Relaxed structures from a DFT study of the reaction O-SiH2(NHtBu)* + O → O-SiH(NHtBu)* + OH (hydrogen abstraction by a radical; following O-H* + SiH2(NHtBu)2 → O-SiH2(NHtBu)* + tBuNH2; the grafted Si is bonded to one O of the surface) on α-cristobalite SiO2(101) with 4.9 single silanols per nm²

They can include metastable forms, forms that only their symmetry keeps from distorting, and reference structures, such as a clean host or a free molecule. Many lattices were held, and may come from another functional. Learned potentials proposed many of the starting structures, and made any amorphous part.

A slab (4 C, 27 H, 1 N, 65 O and 33 Si atoms, net moment 2 μB), relaxed in r2SCAN+rVV10 with the first 40 atoms held:
130
Lattice="12.8567 0 0 -2.0524 12.6918 0 0 0 25" pbc="T T F"
H 7.08 2.814 6
H 3.353 5.987 6
H -0.375 9.16 6
H 8.755 12.333 6
H 1.73 0.184 6.474
H 10.859 3.357 6.474
H 7.132 6.53 6.474
H 3.405 9.703 6.474
O 5.86 1.102 7.332
O 2.133 4.275 7.332
O 11.262 7.448 7.332
O 7.535 10.621 7.332
Si 6.589 2.542 7.355
Si 2.862 5.715 7.355
Si -0.866 8.888 7.355
Si 8.264 12.061 7.355
Si 2.254 0.294 7.843
O 9.266 0.518 7.774
Si 11.383 3.467 7.843
O 5.539 3.691 7.774
Si 7.656 6.64 7.843
O 1.812 6.864 7.774
Si 3.929 9.813 7.843
O 10.942 10.037 7.774
O 0 2.816 7.898
O 9.129 5.989 7.898
O 5.402 9.162 7.898
O 1.675 12.335 7.898
Si 5.232 0.017 8.345
O 2.383 1.84 8.29
Si 1.505 3.19 8.345
O 11.512 5.013 8.29
Si 10.634 6.363 8.345
O 7.785 8.186 8.29
Si 6.907 9.536 8.345
O 4.058 11.358 8.29
O 7.806 2.577 8.414
O 4.078 5.75 8.414
O 0.351 8.923 8.414
O 9.48 12.096 8.414
Si 9.109 1.722 8.848
O 10.409 2.679 8.865
Si 5.378 4.891 8.854
O 6.679 5.849 8.866
Si 1.65 8.066 8.853
O 2.955 9.019 8.868
Si 10.777 11.238 8.853
O -0.773 12.189 8.867
O 5.266 0.634 9.836
O 1.538 3.835 9.823
O 10.669 7.014 9.819
O 6.901 10.162 9.835
O 8.94 1.153 10.348
O 10.538 10.671 10.345
O 5.189 4.308 10.35
O 1.445 7.495 10.352
O 0.121 2.131 11.224
O 9.171 5.361 11.198
Si 4.598 0.386 11.282
Si 0.876 3.565 11.263
Si 9.981 6.763 11.25
O 5.46 8.537 11.321
Si 6.263 9.947 11.3
O 1.752 11.667 11.262
O 3.581 1.602 11.598
O -0.166 4.752 11.601
O 8.973 7.975 11.586
O 5.273 11.174 11.65
Si 9.431 1.399 11.872
Si 5.665 4.515 11.886
Si 1.914 7.683 11.89
Si 11.057 10.846 11.87
O -0.33 10.205 12.015
O 10.891 0.769 12.136
O 7.143 3.913 12.13
O 3.384 7.059 12.122
O 9.556 2.969 12.228
O 5.773 6.084 12.256
O 2.035 9.238 12.311
O -1.659 12.405 12.277
O 5.75 0.417 12.422
Si 12.446 1.11 12.375
O 2.035 3.595 12.393
Si 8.685 4.322 12.35
O 11.134 6.746 12.386
Si 4.922 7.449 12.399
O 7.445 9.963 12.401
Si 1.189 10.62 12.373
Si 3.352 2.722 12.748
Si -0.404 5.88 12.741
O 8.359 0.662 12.824
O 4.623 3.721 12.838
O 0.866 6.879 12.829
Si 8.75 9.078 12.754
O 10.032 10.063 12.847
Si 5.069 12.322 12.776
O -0.172 1.813 13.828
O 8.911 5.023 13.807
O 1.332 11.307 13.832
O 5.059 8.054 13.907
H 0.736 1.768 14.164
O 3.002 1.99 14.161
H 9.815 4.974 14.153
O -0.749 5.16 14.162
H 5.959 8.209 14.226
O 8.403 8.336 14.159
O 4.939 11.643 14.229
H 3.374 1.111 14.308
H -0.405 4.268 14.298
H 8.705 7.425 14.269
H 1.947 10.833 14.461
H 3.647 9.392 14.861
H 1.876 7.742 15.264
H 0.695 9.059 15.395
N 3.192 10.067 15.481
Si 4.179 11.484 15.662
H 3.32 12.675 15.93
C 1.424 8.463 15.951
C 2.495 9.354 16.584
H 3.999 7.787 16.687
H 0.891 7.903 16.723
H 1.171 11.035 16.951
C 3.483 8.481 17.356
C 1.856 10.386 17.505
H 5.414 10.912 17.711
H 4.244 9.101 17.86
H 2.617 11.005 17.994
H 2.971 7.905 18.131
H 1.29 9.884 18.292
O 5.396 10.463 18.594

A slab (4 C, 26 H, 1 N, 64 O and 33 Si atoms, net moment 1 μB), relaxed in r2SCAN+rVV10 with the first 40 atoms held:
128
Lattice="12.8567 0 0 -2.0524 12.6918 0 0 0 25" pbc="T T F"
H 7.08 2.814 6
H 3.353 5.987 6
H -0.375 9.16 6
H 8.755 12.333 6
H 1.73 0.184 6.474
H 10.859 3.357 6.474
H 7.132 6.53 6.474
H 3.405 9.703 6.474
O 5.86 1.102 7.332
O 2.133 4.275 7.332
O 11.262 7.448 7.332
O 7.535 10.621 7.332
Si 6.589 2.542 7.355
Si 2.862 5.715 7.355
Si -0.866 8.888 7.355
Si 8.264 12.061 7.355
Si 2.254 0.295 7.843
O 9.267 0.518 7.774
Si 11.383 3.467 7.843
O 5.539 3.691 7.774
Si 7.656 6.64 7.843
O 1.812 6.864 7.774
Si 3.929 9.813 7.843
O 10.941 10.037 7.774
O 0 2.816 7.898
O 9.129 5.989 7.898
O 5.402 9.162 7.898
O 1.675 12.335 7.898
Si 5.232 0.017 8.345
O 2.383 1.84 8.29
Si 1.505 3.19 8.345
O 11.512 5.013 8.29
Si 10.634 6.363 8.345
O 7.785 8.186 8.29
Si 6.907 9.536 8.345
O 4.058 11.358 8.29
O 7.806 2.577 8.414
O 4.078 5.75 8.414
O 0.351 8.923 8.414
O 9.481 12.096 8.414
Si 5.381 4.892 8.847
Si 1.654 8.065 8.848
Si 9.099 1.717 8.855
O 10.409 2.667 8.869
O 6.68 5.852 8.864
O 2.952 9.025 8.865
Si 10.786 11.238 8.86
O -0.776 12.203 8.865
O 5.197 0.715 9.793
O 1.521 3.804 9.839
O 10.66 7.008 9.823
O 6.906 10.188 9.821
O 5.211 4.294 10.335
O 1.482 7.459 10.334
O 8.858 1.149 10.351
O 10.662 10.675 10.377
Si 4.55 0.513 11.25
O 9.214 5.342 11.239
O 0.036 2.211 11.321
Si 0.857 3.61 11.293
Si 9.981 6.769 11.262
O 5.437 8.595 11.3
Si 6.246 9.997 11.28
O 1.732 11.774 11.266
O 3.523 1.704 11.619
O -0.153 4.838 11.586
O 8.96 7.979 11.583
O 5.243 11.218 11.604
Si 9.347 1.343 11.882
Si 5.688 4.566 11.859
Si 1.954 7.711 11.863
Si -1.756 10.892 11.928
O 10.814 0.688 12.058
O 7.146 3.938 12.149
O 5.83 6.145 12.149
O 3.414 7.094 12.162
O 2.075 9.29 12.161
O 5.771 0.592 12.296
O 9.512 2.908 12.258
O -0.27 10.357 12.273
O -1.716 12.461 12.322
Si 12.33 1.131 12.38
O 1.996 3.639 12.44
Si 8.697 4.299 12.378
O 11.135 6.803 12.399
Si 4.964 7.485 12.385
O 7.444 10.007 12.37
Si 1.31 10.689 12.398
Si -0.384 5.958 12.735
Si 8.739 9.109 12.728
Si 4.952 12.341 12.741
Si 3.365 2.83 12.787
O 4.605 3.861 12.82
O 0.877 6.964 12.811
O 10.04 10.071 12.839
O 8.323 0.585 12.885
O 12.491 1.849 13.841
O 8.945 4.98 13.84
O 1.775 11.299 13.825
O 5.194 8.04 13.897
O 8.363 8.386 14.14
O 4.487 11.621 14.105
H 9.86 4.958 14.156
O -0.711 5.241 14.162
H 6.115 8.178 14.165
O 3.298 2.181 14.266
H 8.726 7.506 14.299
H 2.723 1.421 14.407
H -0.215 4.442 14.374
H 12.193 1.354 14.609
H -0.296 12.427 14.8
Si 3.066 11.31 14.882
H 0.957 8.63 15.008
H 2.234 7.415 15.18
H 4.021 9.238 15.221
C 1.584 8.102 15.732
N 3.326 9.837 15.658
H 2.739 12.419 15.787
H 0.931 7.505 16.377
C 2.422 9.091 16.545
H 0.868 10.62 16.568
H 3.95 7.638 17.044
C 1.502 10.068 17.273
C 3.275 8.328 17.559
H 2.08 10.79 17.857
H 0.84 9.525 17.951
H 3.879 9.022 18.149
H 2.646 7.744 18.237

A slab (4 C, 26 H, 1 N, 64 O and 33 Si atoms, net moment 1 μB), relaxed in r2SCAN+rVV10 with the first 40 atoms held:
128
Lattice="12.8567 0 0 -2.0524 12.6918 0 0 0 25" pbc="T T F"
H 7.08 2.814 6
H 3.353 5.987 6
H -0.375 9.16 6
H 8.755 12.333 6
H 1.73 0.184 6.474
H 10.859 3.357 6.474
H 7.132 6.53 6.474
H 3.405 9.703 6.474
O 5.86 1.102 7.332
O 2.133 4.275 7.332
O 11.262 7.448 7.332
O 7.535 10.621 7.332
Si 6.589 2.542 7.355
Si 2.862 5.715 7.355
Si -0.866 8.888 7.355
Si 8.264 12.061 7.355
Si 2.254 0.294 7.843
O 9.266 0.518 7.774
Si 11.383 3.467 7.843
O 5.539 3.691 7.774
Si 7.656 6.64 7.843
O 1.812 6.864 7.774
Si 3.929 9.813 7.843
O 10.942 10.037 7.774
O 0 2.816 7.898
O 9.129 5.989 7.898
O 5.402 9.162 7.898
O 1.675 12.335 7.898
Si 5.232 0.017 8.345
O 2.383 1.84 8.29
Si 1.505 3.19 8.345
O 11.512 5.013 8.29
Si 10.634 6.363 8.345
O 7.785 8.186 8.29
Si 6.907 9.536 8.345
O 4.058 11.358 8.29
O 7.806 2.577 8.414
O 4.078 5.75 8.414
O 0.351 8.923 8.414
O 9.48 12.096 8.414
Si 9.109 1.722 8.849
O 10.409 2.678 8.864
Si 5.378 4.891 8.854
O 6.679 5.848 8.866
Si 1.65 8.066 8.853
O 2.956 9.018 8.868
Si 10.776 11.238 8.852
O -0.773 12.188 8.867
O 5.268 0.633 9.836
O 1.539 3.834 9.823
O 10.671 7.013 9.819
O 6.901 10.158 9.837
O 8.939 1.153 10.35
O 10.533 10.67 10.344
O 5.187 4.31 10.352
O 1.443 7.498 10.353
O 0.121 2.13 11.223
O 9.171 5.359 11.196
Si 9.982 6.76 11.249
Si 4.602 0.38 11.282
Si 0.878 3.562 11.263
O 5.461 8.534 11.325
Si 6.265 9.944 11.302
O 1.756 11.661 11.256
O 3.583 1.596 11.597
O -0.163 4.75 11.602
O 8.975 7.973 11.584
O 5.278 11.172 11.655
Si 9.427 1.397 11.875
Si 5.662 4.514 11.888
Si 1.911 7.686 11.892
Si 11.056 10.845 11.867
O -0.331 10.203 12.004
O 10.889 0.771 12.14
O 7.141 3.915 12.131
O 3.38 7.06 12.12
O 9.553 2.968 12.232
Si 8.683 4.322 12.349
O 5.766 6.082 12.264
O 2.032 9.24 12.317
O -1.661 12.404 12.274
O 5.751 0.41 12.424
Si 12.446 1.109 12.374
O 2.038 3.59 12.392
O 11.133 6.741 12.387
Si 4.917 7.448 12.402
O 7.447 9.956 12.405
Si 1.186 10.623 12.373
Si 3.353 2.713 12.747
Si -0.403 5.878 12.742
O 8.357 0.659 12.827
O 4.623 3.714 12.839
O 0.863 6.881 12.831
Si 8.755 9.073 12.755
O 10.033 10.061 12.847
Si 5.069 12.315 12.785
O -0.168 1.812 13.827
O 8.911 5.027 13.805
O 1.313 11.317 13.827
O 5.046 8.055 13.911
H 9.817 4.981 14.146
H 0.744 1.77 14.155
O 3.003 1.978 14.159
O -0.746 5.155 14.162
H 8.694 7.402 14.243
H 5.943 8.237 14.224
O 8.421 8.325 14.161
O 4.942 11.634 14.237
H 3.359 1.088 14.291
H -0.41 4.258 14.289
H 1.941 10.853 14.46
H 3.605 9.424 14.841
H 1.889 7.741 15.262
H 0.674 9.027 15.367
N 3.148 10.1 15.459
Si 4.168 11.5 15.672
H 5.348 0.008 15.882
C 1.414 8.459 15.937
C 2.458 9.384 16.563
H 3.967 7.835 16.713
H 0.891 7.894 16.713
H 1.082 11.033 16.887
C 3.465 8.557 17.364
C 1.782 10.416 17.459
H 4.225 9.203 17.812
H 2.519 11.075 17.932
H 2.963 8.005 18.163
H 1.227 9.917 18.256
